According to LC-ωPBE-D3(BJ)/SMD//B3LYP-D4, the aqueous-phase conversion of Ge(OH)3(OGeF(OH)2) and H3PO4 into P(O)(OH)2(OGeF(OH)2) and Ge(OH)4 (1 M undissociated species in pure water, implicit solvent only) (remark: checked against only a few measurements) has a Gibbs energy of reaction at 25 °C of 2.5 kJ/mol.
According to LC-ωPBE-D3(BJ)/SMD//B3LYP-D4, the reaction Si(OH)(NH<sub>2</sub>)<sub>2</sub>(NHSiH<sub>3</sub>) + H<sub>2</sub>SO<sub>4</sub> → SiH<sub>3</sub>(NH<sub>2</sub>) + Si(OH)(NH<sub>2</sub>)<sub>2</sub>(OS(O)<sub>2</sub>(OH)) in water (solutes in molecular (undissociated) form, 1 M in pure water, implicit solvation only) (remark: checked against only a few measurements) has a Gibbs energy of reaction at 25 °C of -105.2 kJ/mol.
At the LC-ωPBE-D3(BJ)/SMD//B3LYP-D4 level, the aqueous-phase reaction between H<sub>2</sub>O<sub>2</sub> and Ga(OH)<sub>2</sub>(PH<sub>2</sub>)(H<sub>2</sub>O) forming H<sub>2</sub>O and Ga(OH)<sub>2</sub>(OPH<sub>2</sub>)(H<sub>2</sub>O) (solutes in molecular (undissociated) form, 1 M in pure water, implicit solvation only) (remark: checked against only a few measurements) shows a Gibbs energy of reaction at 25 °C of -336.5 kJ/mol.
At the PBE0-D3(BJ)/SMD//B3LYP-D4 level, the formation of Ga(OH)<sub>2</sub>(NH<sub>2</sub>)(H<sub>2</sub>O) and GaBr(OH)<sub>2</sub>(H<sub>2</sub>O) from HBr and Ga(OH)<sub>2</sub>(NHGa(OH)<sub>2</sub>(H<sub>2</sub>O))(H<sub>2</sub>O) in aqueous solution (solutes in molecular (undissociated) form, 1 M in pure water, implicit solvation only) (remark: checked against only a few measurements) shows a Gibbs energy of reaction at 25 °C of -84.0 kJ/mol.
According to DLPNO-CCSD(T)/CBS//B3LYP-D4 plus ωB97M-V/SMD solvation, the aqueous reaction CH3COOH + Hf(OH)3(OHf(OH)3) → Hf(OH)3(OC(O)(CH3)) + Hf(OH)4 (undissociated molecules at 1 mol/L in pure water, no explicit solvent) (remark: checked against only a few measurements) has a Gibbs energy of reaction at 25 °C of 13.1 kJ/mol.
At the r2SCAN-D4/SMD//B3LYP-D4 level, the aqueous reaction CH3C(O)OOH + [Si(OH)3(BH3)]⁻ → CH3COOH + [Si(OH)3(OBH3)]⁻ (undissociated molecules at 1 mol/L in pure water, no explicit solvent) (remark: checked against only a few measurements) shows a Gibbs energy of reaction at 25 °C of -473.6 kJ/mol.
According to ωB97M-V/SMD//B3LYP-D4, the aqueous reaction H3PO4 + Zn(OH)(OIn(OH)2(H2O))(H2O)2 → Zn(OH)(OP(O)(OH)2)(H2O)2 + In(OH)3(H2O) (undissociated molecules at 1 mol/L in pure water, no explicit solvent) (remark: checked against only a few measurements) has a Gibbs energy of reaction at 25 °C of -14.2 kJ/mol and an electronic energy of reaction of -4.4 kJ/mol.
At the r2SCAN-D4/SMD//B3LYP-D4 level, the aqueous-phase reaction between HF and SiCl<sub>3</sub>(OH) forming HCl and SiFCl<sub>2</sub>(OH) (solutes in molecular (undissociated) form, 1 M in pure water, implicit solvation only) (remark: checked against only a few measurements; the continuum hydrates HF too weakly) shows a Gibbs energy of reaction at 25 °C of -46.9 kJ/mol.
At the PBE0-D3(BJ)/SMD//B3LYP-D4 level, the aqueous reaction H3PO4 + In(OH)2(OGa(OH)2(H2O))(H2O) → P(O)(OH)2(OGa(OH)2(H2O)) + In(OH)3(H2O) (solutes in molecular (undissociated) form, 1 M in pure water, implicit solvation only) (remark: checked against only a few measurements) shows a Gibbs energy of reaction at 25 °C of -1.9 kJ/mol.
According to ωB97M-V/SMD//B3LYP-D4, the formation of AlF<sub>2</sub>Cl(H<sub>2</sub>O) and Al(OH)<sub>3</sub>(H<sub>2</sub>O) from HCl and Al(OH)<sub>2</sub>(OAlF<sub>2</sub>(H<sub>2</sub>O))(H<sub>2</sub>O) in aqueous solution (solutes in molecular (undissociated) form, 1 M in pure water, implicit solvation only) (remark: checked against only a few measurements) has a Gibbs energy of reaction at 25 °C of 5.5 kJ/mol and an electronic energy of reaction of 16.8 kJ/mol.
At the DLPNO-CCSD(T)/CBS//B3LYP-D4 plus ωB97M-V/SMD solvation level, the aqueous reaction HCl + Zn(OH)(OIn(OH)2(H2O))(H2O)2 → InCl(OH)2(H2O) + Zn(OH)2(H2O)2 (undissociated molecules at 1 mol/L in pure water, no explicit solvent) (remark: checked against only a few measurements) shows a Gibbs energy of reaction at 25 °C of -34.2 kJ/mol.
At the ωB97M-V/C-PCM//B3LYP-D4 level, the aqueous-phase reaction between CH<sub>3</sub>C(O)OOH and Si(GeH<sub>3</sub>)<sub>2</sub>(SiH<sub>3</sub>)(SiH<sub>2</sub>OH) forming CH<sub>3</sub>COOH and Si(GeH<sub>3</sub>)<sub>2</sub>(SiH<sub>3</sub>)(OSiH<sub>2</sub>OH) (solutes in molecular (undissociated) form, 1 M in pure water, implicit solvation only) (remark: checked against only a few measurements) shows a Gibbs energy of reaction at 25 °C of -503.7 kJ/mol.
According to PBE0-D3(BJ)/SMD//B3LYP-D4, the aqueous-phase reaction between H<sub>2</sub>O<sub>2</sub> and GaCl<sub>2</sub>(SbH<sub>2</sub>)(H<sub>2</sub>O) forming H<sub>2</sub>O and GaCl<sub>2</sub>(OSbH<sub>2</sub>)(H<sub>2</sub>O) (solutes in molecular (undissociated) form, 1 M in pure water, implicit solvation only) (remark: checked against only a few measurements) has a Gibbs energy of reaction at 25 °C of -324.7 kJ/mol.
At the ωB97M-V/SMD//B3LYP-D4 level, H<sub>2</sub>SO<sub>4</sub> + W(O)<sub>2</sub>(OH)(OW(O)<sub>2</sub>(OH)) → W(O)<sub>2</sub>(OH)(OS(O)<sub>2</sub>(OH)) + W(O)<sub>2</sub>(OH)<sub>2</sub> (aqueous phase) (solutes in molecular (undissociated) form, 1 M in pure water, implicit solvation only) (remark: checked against only a few measurements) shows a Gibbs energy of reaction at 25 °C of 26.8 kJ/mol and an electronic energy of reaction of 29.0 kJ/mol.
At the ωB97M-V/C-PCM//B3LYP-D4 level, the aqueous-phase reaction between NH<sub>2</sub>OH and SiH(OSiH<sub>3</sub>)<sub>3</sub> forming Si(ONH<sub>2</sub>)(OSiH<sub>3</sub>)<sub>3</sub> and H<sub>2</sub> (solutes in molecular (undissociated) form, 1 M in pure water, implicit solvation only) (remark: checked against only a few measurements) shows a Gibbs energy of reaction at 25 °C of -78.0 kJ/mol.
At the DLPNO-CCSD(T)/CBS//B3LYP-D4 plus ωB97M-V/SMD solvation level, the aqueous-phase reaction between HF and SiH<sub>2</sub>(NH<sub>2</sub>)(NHSiH<sub>3</sub>) forming SiH<sub>2</sub>F(NH<sub>2</sub>) and SiH<sub>3</sub>(NH<sub>2</sub>) (solutes in molecular (undissociated) form, 1 M in pure water, implicit solvation only) (remark: checked against only a few measurements; the continuum hydrates HF too weakly) shows a Gibbs energy of reaction at 25 °C of -76.8 kJ/mol.
At the PBE0-D3(BJ)/SMD//B3LYP-D4 level, the formation of Al(OH)<sub>2</sub>(ONH<sub>2</sub>)(H<sub>2</sub>O) and Si(OH)<sub>4</sub> from NH<sub>2</sub>OH and Si(OH)<sub>3</sub>(OAl(OH)<sub>2</sub>(H<sub>2</sub>O)) in an aqueous medium (solutes in molecular (undissociated) form, 1 M in pure water, implicit solvation only) (remark: checked against only a few measurements) shows a Gibbs energy of reaction at 25 °C of -9.3 kJ/mol.
At the r2SCAN-D4/SMD//B3LYP-D4 level, the aqueous reaction H3PO4 + Sn(OH)3(OGa(OH)2(H2O)) → Sn(OH)3(OP(O)(OH)2) + Ga(OH)3(H2O) (undissociated molecules at 1 mol/L in pure water, no explicit solvent) (remark: checked against only a few measurements) shows a Gibbs energy of reaction at 25 °C of -2.2 kJ/mol.
According to r2SCAN-D4/SMD//B3LYP-D4, the aqueous-phase reaction between H<sub>3</sub>PO<sub>4</sub> and Ge(OH)<sub>3</sub>(OGeF<sub>3</sub>) forming P(O)(OH)<sub>2</sub>(OGeF<sub>3</sub>) and Ge(OH)<sub>4</sub> (solutes in molecular (undissociated) form, 1 M in pure water, implicit solvation only) (remark: checked against only a few measurements) has a Gibbs energy of reaction at 25 °C of 15.2 kJ/mol.
According to ωB97M-V/SMD//B3LYP-D4, the aqueous reaction H2O2 + H16O2Si10 (SMILES O[Si]1(O)[SiH]2[SiH2][SiH]3[SiH2][SiH]([SiH2]2)[SiH2][SiH]1[SiH2]3) → H2O + H16O3Si10 (SMILES O[Si]1(O)O[SiH]2[SiH2][SiH]3[SiH2][SiH]([SiH2]2)[SiH2][SiH]1[SiH2]3) (solutes in molecular (undissociated) form, 1 M in pure water, implicit solvation only) (remark: checked against only a few measurements) has a Gibbs energy of reaction at 25 °C of -515.2 kJ/mol and an electronic energy of reaction of -531.0 kJ/mol.
At the LC-ωPBE-D3(BJ)/SMD//B3LYP-D4 level, the aqueous-phase reaction between NH<sub>3</sub> and SiF<sub>2</sub>(OH)(OSiH<sub>3</sub>) forming SiF<sub>2</sub>(OH)(NH<sub>2</sub>) and SiH<sub>3</sub>(OH) (solutes in molecular (undissociated) form, 1 M in pure water, implicit solvation only) (remark: checked against only a few measurements) shows a Gibbs energy of reaction at 25 °C of 36.0 kJ/mol.
At the ωB97M-V/C-PCM//B3LYP-D4 level, the aqueous-phase reaction between S(O)<sub>2</sub>(OH)(OOH) and SiH(SiH<sub>3</sub>)<sub>3</sub> forming H<sub>2</sub>SO<sub>4</sub> and SiH(SiH<sub>3</sub>)<sub>2</sub>(OSiH<sub>3</sub>) (solutes in molecular (undissociated) form, 1 M in pure water, implicit solvation only) (remark: checked against only a few measurements) shows a Gibbs energy of reaction at 25 °C of -501.2 kJ/mol.
At the r2SCAN-D4/SMD//B3LYP-D4 level, the aqueous reaction H2O2 + GeH(OH)(GeH3)2 → H2O + Ge(OH)2(GeH3)2 (undissociated molecules at 1 mol/L in pure water, no explicit solvent) (remark: checked against only a few measurements) shows a Gibbs energy of reaction at 25 °C of -372.4 kJ/mol.
According to DLPNO-CCSD(T)/CBS//B3LYP-D4 plus ωB97M-V/SMD solvation, the aqueous reaction SiF(CH2SiH3)3 + H2O → SiH3(CH3) + SiF(OH)(CH2SiH3)2 (undissociated molecules at 1 mol/L in pure water, no explicit solvent) (remark: checked against only a few measurements) has a Gibbs energy of reaction at 25 °C of -96.1 kJ/mol.
According to ωB97M-V/C-PCM//B3LYP-D4, the aqueous reaction H2O2 + H15FOSi10 (SMILES O[Si]1(F)[SiH]2[SiH2][SiH]3[SiH2][SiH]([SiH2]2)[SiH2][SiH]1[SiH2]3) → H2O + H15FO2Si10 (SMILES O[Si]1(F)O[SiH]2[SiH2][SiH]3[SiH2][SiH]([SiH2]2)[SiH2][SiH]1[SiH2]3) (solutes in molecular (undissociated) form, 1 M in pure water, implicit solvation only) (remark: checked against only a few measurements) has a Gibbs energy of reaction at 25 °C of -519.0 kJ/mol.
According to PBE0-D3(BJ)/SMD//B3LYP-D4, the aqueous reaction SiF4 + H2O2 → HF + SiF3(OOH) (undissociated molecules at 1 mol/L in pure water, no explicit solvent) (remark: checked against only a few measurements; the continuum hydrates HF too weakly) has a Gibbs energy of reaction at 25 °C of 53.5 kJ/mol.
According to PBE0-D3(BJ)/SMD//B3LYP-D4, the aqueous reaction S(O)2(OH)(OOH) + GeH2(SiH3)2 → H2SO4 + GeH2(SiH3)(OSiH3) (undissociated molecules at 1 mol/L in pure water, no explicit solvent) (remark: checked against only a few measurements) has a Gibbs energy of reaction at 25 °C of -419.1 kJ/mol.
According to r2SCAN-D4/SMD//B3LYP-D4, the aqueous reaction HOOCCOOH + Zn(OH)(OZn(OH)(H2O)2)(H2O)2 → Zn(OH)(OC(O)(C(O)(OH)))(H2O)2 + Zn(OH)2(H2O)2 (solutes in molecular (undissociated) form, 1 M in pure water, implicit solvation only) (remark: checked against only a few measurements) has a Gibbs energy of reaction at 25 °C of -10.3 kJ/mol.
According to DLPNO-CCSD(T)/CBS//B3LYP-D4 plus ωB97M-V/SMD solvation, the aqueous reaction CH3C(O)OOH + [Si(OH)(BH3)(SiH3)2]⁻ → CH3COOH + [Si(OH)(BH3)(SiH3)(OSiH3)]⁻ (undissociated molecules at 1 mol/L in pure water, no explicit solvent) (remark: checked against only a few measurements) has a Gibbs energy of reaction at 25 °C of -530.8 kJ/mol.
At the ωB97M-V/C-PCM//B3LYP-D4 level, Si(CH<sub>3</sub>)<sub>3</sub>(NHSi(NH<sub>2</sub>)<sub>3</sub>) + H<sub>2</sub>O → Si(CH<sub>3</sub>)<sub>3</sub>(NH<sub>2</sub>) + Si(OH)(NH<sub>2</sub>)<sub>3</sub> (in water) (solutes in molecular (undissociated) form, 1 M in pure water, implicit solvation only) (remark: checked against only a few measurements) shows a Gibbs energy of reaction at 25 °C of -47.4 kJ/mol.
At the ωB97M-V/SMD//B3LYP-D4 level, the aqueous reaction H3FO6Si4 (SMILES F[Si]12O[SiH]3O[SiH](O[SiH](O3)O1)O2) + H3PO4 → H6FO10PSi4 (SMILES O=P(O)(O)O[Si]1(F)O[SiH]2O[SiH](O)O[SiH](O2)O1) (solutes in molecular (undissociated) form, 1 M in pure water, implicit solvation only) (remark: checked against only a few measurements) shows a Gibbs energy of reaction at 25 °C of -50.1 kJ/mol and an electronic energy of reaction of -98.4 kJ/mol.
According to ωB97M-V/SMD//B3LYP-D4, the aqueous reaction HF + GeH(SiH3)3 → GeF(SiH3)3 + H2 (undissociated molecules at 1 mol/L in pure water, no explicit solvent) (remark: checked against only a few measurements; the continuum hydrates HF too weakly) has a Gibbs energy of reaction at 25 °C of -15.0 kJ/mol and an electronic energy of reaction of -9.3 kJ/mol.